formula, space group, system, theory, remark, work function [eV]
TaNbCrRu(110), P4mm, 10.9 Å film, HSE06 hybrid DFT, "doubtful: the cells may be in different spin or electronic states, so their differences needn't come from the stated change", 4.6
RhAl₃(0001), P6₃/mmc, 3.9 Å film, DFT (PBEsol), -, 3.4
CeCoGeH, -, "(100) film, about 10 Å thick, with Sm for the outermost Ce", DFT (PBEsol), -, 3.3
HfZrCoNi(110), Amm2, 5.0 Å film, r2SCAN meta-GGA, -, 4.0
Pd₂ZnIn(110), Fm3̄m, 11.1 Å film, DFT (PBEsol), -, 4.7
TiVSn(001), I4/mmm, 21.4 Å film, DFT-LDA, -, 4.1
Sc₅Ru₄Au(101), P4/mmm, 9.4 Å film, r2SCAN+SOC, -, 3.4
VMo8, I4/mmm, "(110) surface, 13.2 Å film", TM, -, 4.6